Simulation summary

Formula & Space group & System & Method & Average nearest-neighbor outward relaxation at the defect site [angstrom] & Maximum atomic displacement in the host lattice [angstrom] \\
\hline
ordered Ga0.5Al0.5N & No. 156 & V_{N}^× (site 6 of 6), periodic cell with 48 atoms & DFT (PBEsol) & -0.027 & 0.084 \\
ordered Ge0.25Si0.75 & No. 25 & Si_{Ge}^×, biaxially strained by +1% in the (100) plane ({110} in cubic notation), cell of 32 atoms & DFT (PBEsol) & -0.039 & 0.039 \\
GaAl3B2N6 & Cm & neutral B vacancy (site 2 of 2), 36-atom cell & DFT (PBEsol) & 0.364 & 0.509 \\
C3Hf3NTi & No. 160 & V_{N}^×, periodic cell with 32 atoms & DFT (PBE) & 0.038 & 0.040 \\